DFT results

MgAl2Si2O8 (space group #2) by r2SCAN+rVV10 => elastic shear modulus 49 GPa, modulus of elasticity 127 GPa
CaGdAlO4 (space group #107) by DFT-r2SCAN => elastic shear modulus 111 GPa, modulus of elasticity 276 GPa
Cd4ZnTe5 (space group R3m) by r2SCAN+rVV10 => elastic shear modulus 15 GPa, modulus of elasticity 40 GPa
Hf6In2N (space group P-3m1) by DFT-r2SCAN => elastic shear modulus 59 GPa, modulus of elasticity 154 GPa
SrInBi2 (space group #123) by DFT-r2SCAN => elastic shear modulus 16 GPa, modulus of elasticity 42 GPa
NiAsO3 (space group #1) by r2SCAN+U => elastic shear modulus 49 GPa, modulus of elasticity 126 GPa
KCu2NbSe4 (space group Ama2) by r2SCAN+rVV10 => elastic shear modulus 12 GPa, modulus of elasticity 32 GPa
delafossite AgInO2 (space group R-3m) by DFT-r2SCAN => elastic shear modulus 32 GPa, modulus of elasticity 88 GPa
zinc-blende CdTe by r2SCAN+rVV10 => elastic shear modulus 14 GPa, modulus of elasticity 37 GPa; vs measured: shear modulus = 14.2 GPa, Young's modulus = 38.1 GPa (literature aggregate value)
melilite-type Ba2CoSi2O7 by r2SCAN+U => elastic shear modulus 40 GPa, modulus of elasticity 106 GPa
Sr4Se3 (space group R-3m) by DFT-PBEsol => elastic shear modulus 18 GPa, modulus of elasticity 46 GPa
chalcopyrite AgAlTe2 by r2SCAN+rVV10 => elastic shear modulus 17 GPa, modulus of elasticity 46 GPa
Mg2Ge3O8 (space group #186) by DFT-r2SCAN => elastic shear modulus 79 GPa, modulus of elasticity 205 GPa
Zr3In2Al (space group #123) by DFT-r2SCAN => elastic shear modulus 58 GPa, modulus of elasticity 146 GPa
PtAu (space group #123) by DFT-r2SCAN => elastic shear modulus 35 GPa, modulus of elasticity 99 GPa
Ga3O3(PO4) (space group #160) by r2SCAN+rVV10 => elastic shear modulus 68 GPa, modulus of elasticity 181 GPa